DFT results

Ba2Ge2Te5 (space group Pna21) by HSE06 => calculated minimum vertical gap between the valence and conduction bands 1.43 eV, bandgap calculated with spin–orbit coupling (SOC) 1.30 eV, calculated direct band gap with SOC 1.37 eV
C16H10S2 (space group #2) by HSE06 => calculated minimum vertical gap between the valence and conduction bands 3.71 eV, bandgap calculated with spin–orbit coupling (SOC) 3.69 eV
PbU2Se5 (space group #14) by HSE06 => calculated minimum vertical gap between the valence and conduction bands 1.68 eV
Ra2PuSnO6 (space group #225) by HSE06 => calculated minimum vertical gap between the valence and conduction bands 3.36 eV
LiAgRuBr6 (space group #163) by HSE06 => calculated minimum vertical gap between the valence and conduction bands 0.96 eV
LaMo3(BO3)4 (space group #155) by HSE06 => calculated minimum vertical gap between the valence and conduction bands 4.02 eV
Na2SrZnAs2 (space group #26) by HSE06 => calculated minimum vertical gap between the valence and conduction bands 0.66 eV, bandgap calculated with spin–orbit coupling (SOC) 0.62 eV
Na2CdPt2O6 (space group C2/m) by r2SCAN => calculated minimum vertical gap between the valence and conduction bands 2.12 eV, bandgap calculated with spin–orbit coupling (SOC) 1.85 eV
Co3(AsO4)2 (cobalt(II) arsenate) (space group #82) by r2SCAN+U => calculated minimum vertical gap between the valence and conduction bands 2.57 eV
Cd4TeSe3 (space group R3m) by HSE06 => calculated minimum vertical gap between the valence and conduction bands 0.91 eV, bandgap calculated with spin–orbit coupling (SOC) 0.62 eV, calculated direct band gap with SOC 0.62 eV
CaAl2Te4 (space group #125) by HSE06 => calculated minimum vertical gap between the valence and conduction bands 2.04 eV, bandgap calculated with spin–orbit coupling (SOC) 1.83 eV, calculated direct band gap with SOC 1.83 eV
BaV3(BO3)4 (space group P1) by HSE06 => calculated minimum vertical gap between the valence and conduction bands 1.30 eV